DFT results

With PBEsol ΔSCF on r²SCAN+rVV10 geometries, we obtain for a surface Si atom (bonded to 3 N, and to Cl of the adsorbate; 0.4 Å above the adsorbate-free surface's top heavy atom) beside reacted SiMe3Cl (split into C3H9Si (on N) and Cl (on Si)) on beta-Si₃N₄ (101̄0) (clean surface) (coverage 0.76 per nm²) (remark: its lab check passed, but had no case like this; other products may be lower) a Si 2p3/2 binding energy (referenced to the vacuum level of the adsorbate-free surface, calibrated to one measured line) of 107.89 eV and a ΔE_B(Si 2p3/2) relative to the substrate line of 0.61 eV.

Calculations on a Si atom (bonded to 3 Cl and Si, and to O of the surface) of intact adsorbed Si2Cl6 on bare monoclinic HfO2(-111) (coverage 0.76 per nm²) with r²SCAN ΔSCF on r²SCAN+rVV10 geometries (remark: its lab check passed, but had no case like this; at best metastable, as a reacted form is lower) yield a Si 2p3/2 binding energy (referenced to the vacuum level of the adsorbate-free surface, calibrated to one measured line) of 107.51 eV.